{"compound": "RuCoY2Si2", "space_group": "P-4m2, No. 115", "method": "r²SCAN", "field gradient Vzz (Y) [×10²¹ V/m²]": -0.93, "field gradient's asymmetry (Y)": 0.23, "field gradient Vzz (Co) [×10²¹ V/m²]": -2.61, "field gradient's asymmetry (Co)": 0.00, "quadrupole coupling size (Co) [MHz]": 26.5, "highest NQR line (Co) [MHz]": 5.67}
{"compound": "Sr2CuRuO6", "space_group": "I4/m", "method": "r²SCAN+U", "field gradient Vzz (Sr) [×10²¹ V/m²]": -3.60, "field gradient's asymmetry (Sr)": 0.00, "quadrupole coupling size (Sr) [MHz]": 26.6, "highest NQR line (Sr) [MHz]": 4.43, "field gradient Vzz (Cu) [×10²¹ V/m²]": -17.8, "field gradient's asymmetry (Cu)": 0.00}
{"compound": "Zn3Rh4Ge", "space_group": "R-3m, No. 166", "method": "r²SCAN", "field gradient Vzz (Ge) [×10²¹ V/m²]": -2.44, "field gradient's asymmetry (Ge)": 0.00, "quadrupole coupling size (Ge) [MHz]": 11.5, "highest NQR line (Ge) [MHz]": 1.92}
{"compound": "ordered MgHf0.5Zr0.5", "space_group": "P4mm, No. 99", "method": "r²SCAN", "field gradient Vzz (Hf) [×10²¹ V/m²]": -1.72, "field gradient's asymmetry (Hf)": 0.00, "quadrupole coupling size (Hf) [MHz]": 140, "highest NQR line (Hf) [MHz]": 30.0, "field gradient Vzz (Zr) [×10²¹ V/m²]": -2.83, "field gradient's asymmetry (Zr)": 0.00}
{"compound": "IrRhCoFe", "space_group": "Pmmm, No. 47", "method": "r²SCAN", "field gradient Vzz (Rh) [×10²¹ V/m²]": 4.11, "field gradient's asymmetry (Rh)": 0.35}
{"compound": "VCsAt3", "space_group": "P63/mmc, No. 194", "method": "r²SCAN+rVV10", "field gradient Vzz (Cs) [×10²¹ V/m²]": 2.69, "field gradient's asymmetry (Cs)": 0.00, "quadrupole coupling size (Cs) [MHz]": 0.223, "highest NQR line (Cs) [MHz]": 0.048, "field gradient Vzz (V) [×10²¹ V/m²]": -0.167, "field gradient's asymmetry (V)": 0.05}
{"compound": "NpBa2I8", "space_group": "C2/m, No. 12", "method": "r²SCAN+U", "field gradient Vzz (Ba) [×10²¹ V/m²]": -4.31, "field gradient's asymmetry (Ba)": 0.78, "quadrupole coupling size (Ba) [MHz]": 24.6, "highest NQR line (Ba) [MHz]": 13.5}
{"compound": "Sn2PtFeTa2", "space_group": "I-42d, No. 122", "method": "r²SCAN", "field gradient Vzz (Sn) [×10²¹ V/m²]": -4.86, "field gradient's asymmetry (Sn)": 0.93}